When an H atom (of a hydroxyl; nearest O at 0.973 and 2.18 Å; its O has Ga at 2.15 Å (which has 3 O), In at 2.30 Å (5 O), In at 2.40 Å (6 O)) at interstitial H (charge -1; as a hydroxyl; nearest metals In at 2.5 Å, Ga at 2.6 Å, Ga at 2.7 Å, In at 2.8 Å and Ga at 2.9 Å) in glassy InGaZnO4 is calculated with HSE06 on r2SCAN geometries (remark: such values missed their lab check, which had only other elements; a learned potential made the glass; metals trap two of the electrons, and in HSE06 such forms are almost never as stable as charge +1), the ²H quadrupole coupling constant C_Q is 0.280 MHz and the quadrupolar asymmetry is 0.03.
When wurtzite-structure GaN with 41.7% of its cation sites occupied by Sc ((0001)-oriented film at -3% biaxial strain, single Ga28Sc20N48 special quasirandom structure, monodomain) is calculated with LDA (remark: the same calculation in r2SCAN+rVV10 missed its lab check), the substrate-clamped piezoelectric constant d33,f in the out-of-plane direction is 3.40 pm/V.
When a Zn atom (bonded to 4 O; to 5 O without the defect; 2.32 Å from the defect) at an O vacancy (charge +2; the missing O was bonded to 2 In, 1 Ga and 1 Zn; nearest metals In at 2.0 Å, Zn at 2.3 Å, Ga at 2.3 Å, In at 2.7 Å and In at 3.4 Å) in amorphous In-Ga-Zn oxide (In:Ga:Zn = 4:2:3) is calculated with r²SCAN (remark: such values missed their lab check; a learned potential made the glass; the structure isn't a minimum in HSE06), the C_Q(⁶⁷Zn) is 31.8 MHz and the quadrupolar asymmetry is 0.27.
When interstitial C in ceria (CeO2) (space group Fm-3m) is calculated with r2SCAN with HSE06 band edges (remark: r2SCAN misplaces the host's 4f levels; a lower state may be missing; the host's gap may be too narrow; the carriers probably lie mostly on the host's atoms), the E(4+/3+) - E_VBM is 2.32 eV and the E_CBM - E(4+/3+) is 1.31 eV.